Crystal	Symmetry	Theory	Result
NiGa$_{5}$ intermetallic	I4/mcm	PBEsol, quasi-harmonic to first order	α$_{L}$ (directional mean, 300 K, PBEsol) 18.7 ×10⁻⁶ K⁻¹; mode-averaged Grüneisen parameter at 300 K calculated with the PBEsol functional 1.90; PBEsol thermal pressure coefficient at 300 K 4.86 MPa/K
LiCuZn4	P-3m1	DFT (r2SCAN)	average volume per atom 13.2 Å3/atom
Y2Sc2Ge2C	I4/mmm	DFT (r2SCAN)	net magnetic moment μ 0.00 μB/atom
AsBiGeO$_{6}$	P312	HSE06 with spin-orbit coupling	calculated bandgap 3.28 eV